Calculated properties

| compound | symmetry | system | theory | remark | result |
|---|---|---|---|---|---|
| isolated Sc⁰–Cr⁰ atom pair | - | unrestricted formalism, lowest electronic state obtained | scalar-relativistic r2SCAN | spin-contaminated, so the true ground state's may differ | net number of unpaired electrons at 1.8 Å 3; net number of unpaired electrons at 2 Å 3 |
| the aqueous cleavage of the Zn-O bond of Zn(OH)(H2O)2-OSn(OH)3 (a cluster model of an oxide of In, Ga, Zn or Sn, such as IGZO or ITO) by H3PO4 | - | 3 further explicit waters, etchant at 1 mol/L, a path on which the metal first binds the new group | PBE0-D3(BJ)/SMD//B3LYP-D4 | this method missed its lab check; the change with temperature is unreliable; the metal has fewer neighbors than in many solids, so may react far more easily than its film; the metal may hold too few waters; ωB97M-V's barriers on metals are below measured ones; forms with a further bridge, which can be much lower, were left out | log₁₀(k_TST/s⁻¹) per bond (80 °C, [etchant] = 1 M) 10.6; log₁₀(k_TST/s⁻¹) per bond (160 °C, [etchant] = 1 M) 11.0 |
| Ir | Fm-3m, #225 | Ir vacancy (v_Ir), larger 256-site supercell | DFT (r2SCAN) | this method missed its lab check on diffusion in compounds, but not in pure metals | migration energy 2.74 eV |
| the gas-phase abstraction CoCl2 + SiH3 → CoCl + SiH3Cl | - | - | r2SCAN-D4//ωB97X-D3(BJ) | the same calculation in ωB97M-V missed its lab check on transition metals' reaction enthalpies | H(products) − H(reactants) at 298 K -33.0 kJ mol⁻¹ |
| CH3CH(CH3)OH adsorbed on Si-terminated C54-TiSi2(111) | - | - | detailed balance with unit sticking on rev-vdW-DF2 | this method missed its lab check on binding energies | log10 k_des (s⁻¹) at 200 °C 10.9; log10 k_des (s⁻¹) at 300 °C 11.8; log10 k_des (s⁻¹) at 400 °C 12.3 |
| bare TiN(100) surface | - | inhibitor layer of 1,2-ethanedithiol (bound by ethanedithiol → C2H5S2* + ½ H2), slab cell with a surface area of 1.78 nm² | r2SCAN+rVV10 | this method missed its lab check on layers' densities and losses | coverage at saturation, defined by site exhaustion or by further molecules gaining over 0.9 eV less than the first 3.4 molecules per nm² |
| aqueous Zr-O scission with the HF/H3O⁺ pair as the etchant (Zr(OH)2F-OZr(OH)3 cluster for ZrO2) | - | 1 M preassembled etchant plus 3 more explicit water molecules, initial binding of the incoming ligand at the metal, not the lowest channel identified | r2SCAN-D4/SMD//B3LYP-D4 | this method missed its lab check; the metal has fewer neighbors than in many solids, so may react far more easily than its film; the metal may hold too few waters; ωB97M-V's barriers on metals are below measured ones; forms with a further bridge, which can be much lower, were left out | ΔG‡ at 25 °C (maximum rise in G from the reactants or any prior minimum) 57.9 kJ mol⁻¹ |
| zinc-blende GeSi | - | substitutional Zr on the Ge site (Zr_Ge), ordered approximant, charge state 0, Zr in its relaxed off-site position | DFT (r2SCAN) | - | Zr off-centering distance d_off 0.89 angstrom |